gaseous InF3(thf), name: trifluoro(tetrahydrofuran)indium by ωB97X-D3(BJ) => largest F-In-O angle 105 degrees
H-doped Σ7 (321)[-111] symmetric tilt grain boundary in bcc Mo, 0.93 nm² per solute atom by DFT-PBEsol (remark: the same calculation in r2SCAN missed its lab check) => segregation energy from an interstitial site in bulk Mo (negative if bound) (most stable site) -0.82 eV
β-Ga2O3, hydrogen-oxygen pair (H_i–O_i), charge -1, C1 but nearly Cs symmetry, local vibrational mode: the 2nd highest of 5, a bend or wag of H across its bond to O by DFT-r2SCAN => harmonic wavenumber 1113 cm-1
gas-phase reaction SiBr3CH3 → SiBr2CH3 + Br by r2SCAN+rVV10//PBE0-D3(BJ) (remark: not checked against measurements) => reaction enthalpy at 298 K 375.8 kJ/mol
a-InGaO (In:Ga = 3:1), In atom (bonded to 6 O at 2.11 to 2.51 Å), defect-free quenched configuration #1 by DFT-r2SCAN (remark: such values missed their lab check, which had only other elements; a learned potential made the glass) => quadrupole coupling C_Q of ¹¹⁵In 253 MHz, field-gradient asymmetry η 0.75
N2 adsorbed on clean Ge(100)-(2×2), primitive cell, buckled dimers, molecularly adsorbed at 0.78 per nm² by r2SCAN+rVV10 => deformation energy of the surface 0.00 eV, deformation energy of the adsorbate 0.00 eV, interaction energy of the deformed adsorbate and surface -0.14 eV, nonlocal dispersion term of the adsorption energy -0.09 eV, zero-point energy change on adsorption 0.01 eV, highest harmonic wavenumber of the adsorbate 2412 cm-1
Si2H6(a) → 2 SiH3(a) step on a tetragonal MoSi2(112) slab with Si termination by optB88-vdW//rev-vdW-DF2 (remark: not checked against measurements) => reaction energy (each species adsorbed separately) -1.28 eV
GaMe3 adsorbed on amorphous InGaZnO4 with 6.9 OH per nm², molecularly adsorbed at 0.86 per nm² by r2SCAN+rVV10 (remark: not checked against measurements; one small patch, and a learned potential made the glass; the surface is metastable, as it has a lower form; at best metastable, as a reacted form is lower in r2SCAN+rVV10) => adsorption energy (negative if bound) -1.31 eV